Within r2SCAN+U, CrTaO₄ (chromium tantalum oxide) [C2/m, #12] is found to have a quadrupole coupling size (Ta) of 459 MHz and a highest NQR line (Ta) of 97.3 MHz.

Ti2RuCu [P4/mmm] was studied in r2SCAN, where its quadrupole coupling size (Ru) equals 23.1 MHz, its highest NQR line (Ru) equals 6.92 MHz, its field gradient Vzz (Cu) equals 1.19 ×10²¹ V/m², its field gradient's asymmetry (Cu) equals 0.00, its quadrupole coupling size (Cu) equals 6.34 MHz and its highest NQR line (Cu) equals 3.17 MHz.

Within r2SCAN, AlNb(PO₄)₂(SO₄) [Cc, #9] is found to have a quadrupole coupling size (Nb) of 59.9 MHz, a highest NQR line (Nb) of 9.64 MHz, a field gradient Vzz (S) of -2.61 ×10²¹ V/m², a field gradient's asymmetry (S) of 0.38, a quadrupole coupling size (S) of 4.38 MHz and a highest NQR line (S) of 2.24 MHz.

Within r2SCAN+U+rVV10, MoICl₃ [Cc, #9] is found to have a quadrupole coupling size (I) of 278 MHz and a highest NQR line (I) of 74.6 MHz.

Within r2SCAN+rVV10, InGeSe3 [P-31m] is found to have a quadrupole coupling size (Ge) of 32.6 MHz, a highest NQR line (Ge) of 5.43 MHz, a field gradient Vzz (Se) of 24.0 ×10²¹ V/m² and a field gradient's asymmetry (Se) of 0.02.

Within r2SCAN, intermetallic Ba₂LaPd₄Sn₃ [P4̄m2, #115] is found to have a quadrupole coupling size (La) of 119 MHz and a highest NQR line (La) of 25.4 MHz.

Within r2SCAN, intermetallic SrCu₃Ag₂ [P6/mmm, #191] is found to have a quadrupole coupling size (Cu) of 24.4 MHz, a highest NQR line (Cu) of 12.7 MHz, a field gradient Vzz (Ag) of -9.38 ×10²¹ V/m² and a field gradient's asymmetry (Ag) of 0.00.

MgIn2Bi [P4/mmm] was studied in r2SCAN+rVV10, where its quadrupole coupling size (In) equals 117 MHz, its highest NQR line (In) equals 18.5 MHz, its field gradient Vzz (Bi) equals 48.4 ×10²¹ V/m², its field gradient's asymmetry (Bi) equals 0.00, its quadrupole coupling size (Bi) equals 494 MHz and its highest NQR line (Bi) equals 82.3 MHz.

intermetallic Zr₄ZnSn [P4/mcc, #124] was studied in r2SCAN, where its quadrupole coupling size (Zn) equals 11.7 MHz, its highest NQR line (Zn) equals 3.52 MHz, its field gradient Vzz (Sn) equals 18.8 ×10²¹ V/m² and its field gradient's asymmetry (Sn) equals 0.00.

Within r2SCAN+U, MgMnSnF6 [P312] is found to have a quadrupole coupling size (Mn) of 17.8 MHz, a highest NQR line (Mn) of 5.34 MHz, a field gradient Vzz (Sn) of -0.97 ×10²¹ V/m², a field gradient's asymmetry (Sn) of 0.00, a field gradient Vzz (F) of -4.60 ×10²¹ V/m² and a field gradient's asymmetry (F) of 0.46.

Within r2SCAN+rVV10, K3Li3MgI8 [R-3m] is found to have a quadrupole coupling size (Li) of 0.0075 MHz, a highest NQR line (Li) of 0.0038 MHz, a field gradient Vzz (Mg) of 0.145 ×10²¹ V/m², a field gradient's asymmetry (Mg) of 0.00, a quadrupole coupling size (Mg) of 0.698 MHz and a highest NQR line (Mg) of 0.210 MHz.

Within r2SCAN+U, Na₂CoV₂O₄F₆·2H₂O [P2₁/c, #14] is found to have a quadrupole coupling size (Co) of 89.3 MHz, a highest NQR line (Co) of 17.5 MHz, a field gradient Vzz (V) of -6.43 ×10²¹ V/m², a field gradient's asymmetry (V) of 0.48, a quadrupole coupling size (V) of 8.08 MHz and a highest NQR line (V) of 1.69 MHz.

Within r2SCAN, BaSrF4 [I41/amd] is found to have a quadrupole coupling size (Sr) of 6.57 MHz, a highest NQR line (Sr) of 1.09 MHz, a field gradient Vzz (F) of 0.69 ×10²¹ V/m² and a field gradient's asymmetry (F) of 0.48.

Within r2SCAN, NaLi₂HgF₈ (sodium lithium mercury fluoride) [P2/m, #10] is found to have a quadrupole coupling size (Li) of 0.074 MHz and a highest NQR line (Li) of 0.037 MHz.

RbKNa2Te2 [P4mm] was studied in r2SCAN+rVV10, where its quadrupole coupling size (K) equals 0.674 MHz, its highest NQR line (K) equals 0.337 MHz, its field gradient Vzz (Na) equals -0.014 ×10²¹ V/m², its field gradient's asymmetry (Na) equals 0.88, its quadrupole coupling size (Na) equals 0.036 MHz and its highest NQR line (Na) equals 0.020 MHz.

Sc6PdGe2 [P-62m] was studied in r2SCAN, where its quadrupole coupling size (Ge) equals 16.7 MHz and its highest NQR line (Ge) equals 2.79 MHz.

Within r2SCAN+rVV10, C₁₆H₁₄BrNO₄ [P2₁, #4] is found to have a quadrupole coupling size (Br) of 555 MHz and a highest NQR line (Br) of 278 MHz.

Within r2SCAN, Ti2MoIn [P4/mmm] is found to have a quadrupole coupling size (Mo) of 5.69 MHz, a highest NQR line (Mo) of 1.71 MHz, a field gradient Vzz (In) of -7.40 ×10²¹ V/m², a field gradient's asymmetry (In) of 0.00, a quadrupole coupling size (In) of 138 MHz and a highest NQR line (In) of 23.0 MHz.

Within r2SCAN+U, NiCr₃(OH)₆Cl₂ [R3̄m, #166] is found to have a quadrupole coupling size (Cl) of 2.89 MHz and a highest NQR line (Cl) of 1.45 MHz.

Within r2SCAN+rVV10, Ba₂Pd₄Bi₃Sb (barium palladium bismuth antimonide) [P4̄m2, #115] is found to have a quadrupole coupling size (Sb) of 232 MHz and a highest NQR line (Sb) of 69.7 MHz.

Within r2SCAN, NaSrCd₂F₈ (sodium strontium cadmium fluoride) [Pmmm, #47] is found to have a quadrupole coupling size (Sr) of 27.5 MHz, a highest NQR line (Sr) of 4.55 MHz, a field gradient Vzz (Cd) of 1.80 ×10²¹ V/m² and a field gradient's asymmetry (Cd) of 0.75.

intermetallic PdGa₄Al [I4/mcm, #140] was studied in r2SCAN, where its quadrupole coupling size (Ga) equals 4.58 MHz, its highest NQR line (Ga) equals 2.38 MHz, its field gradient Vzz (Al) equals -3.83 ×10²¹ V/m², its field gradient's asymmetry (Al) equals 0.00, its quadrupole coupling size (Al) equals 13.6 MHz and its highest NQR line (Al) equals 4.07 MHz.

Ba₂CuAu₆Ge (barium copper gold germanide) [R3̄m, #166] was studied in r2SCAN, where its quadrupole coupling size (Cu) equals 15.4 MHz, its highest NQR line (Cu) equals 7.70 MHz, its field gradient Vzz (Ge) equals 2.97 ×10²¹ V/m², its field gradient's asymmetry (Ge) equals 0.02, its quadrupole coupling size (Ge) equals 14.1 MHz and its highest NQR line (Ge) equals 2.35 MHz.

intermetallic BaAu₅Ga₂ [Immm, #71] was studied in r2SCAN, where its quadrupole coupling size (Ga) equals 36.9 MHz and its highest NQR line (Ga) equals 19.3 MHz.

Zr2BiSb2 [P4/mbm] was studied in r2SCAN, where its quadrupole coupling size (Bi) equals 788 MHz, its highest NQR line (Bi) equals 131 MHz, its field gradient Vzz (Sb) equals 5.30 ×10²¹ V/m², its field gradient's asymmetry (Sb) equals 0.37, its quadrupole coupling size (Sb) equals 69.6 MHz and its highest NQR line (Sb) equals 20.3 MHz.

Within r2SCAN, GaCrS₃ (gallium chromium sulfide) [Pnma, #62] is found to have a quadrupole coupling size (Cr) of 3.69 MHz and a highest NQR line (Cr) of 1.94 MHz.

intermetallic MgIn₂Al [P4mm, #99] was studied in r2SCAN, where its quadrupole coupling size (Al) equals 1.38 MHz and its highest NQR line (Al) equals 0.413 MHz.

C₁₀H₉BrN₄S [P1̄, #2] was studied in r2SCAN+rVV10, where its quadrupole coupling size (Br) equals 557 MHz and its highest NQR line (Br) equals 279 MHz.

Within r2SCAN, intermetallic MgPdAg [P6₃/mmc, #194] is found to have a quadrupole coupling size (Pd) of 36.1 MHz, a highest NQR line (Pd) of 10.8 MHz, a field gradient Vzz (Ag) of -1.55 ×10²¹ V/m² and a field gradient's asymmetry (Ag) of 0.00.

intermetallic TiMnGa₅ [P4/mmm, #123] was studied in r2SCAN, where its quadrupole coupling size (Mn) equals 7.24 MHz and its highest NQR line (Mn) equals 2.17 MHz.

intermetallic TaGaAl [Cmcm, #63] was studied in r2SCAN, where its quadrupole coupling size (Ga) equals 34.7 MHz, its highest NQR line (Ga) equals 18.0 MHz, its field gradient Vzz (Al) equals 0.23 ×10²¹ V/m², its field gradient's asymmetry (Al) equals 0.63, its quadrupole coupling size (Al) equals 0.823 MHz and its highest NQR line (Al) equals 0.232 MHz.

KZnGaF₆ (potassium zinc gallium fluoride) [Imma, #74] was studied in r2SCAN, where its quadrupole coupling size (Zn) equals 12.6 MHz, its highest NQR line (Zn) equals 3.60 MHz, its field gradient Vzz (Ga) equals 4.24 ×10²¹ V/m², its field gradient's asymmetry (Ga) equals 0.23, its quadrupole coupling size (Ga) equals 17.5 MHz and its highest NQR line (Ga) equals 8.83 MHz.